[r²SCAN+rVV10] substrate-free Hf0.5Zr0.5O2 film with a thickness of 6 cation layers, cut parallel to the (001) plane of the polar Pca21 crystal, polar axis along c, alternating Hf/Zr layers, uptake of 2 NH3 per 26 Å² on each face, face polarity labels taken from the as-cut slab (remark: not checked against measurements; the film left that phase as it relaxed, and what it became depends on the search): change from the bulk in the spacing between cation layers 5 and 6 (counted from the polarization's positive face) = -10.1 %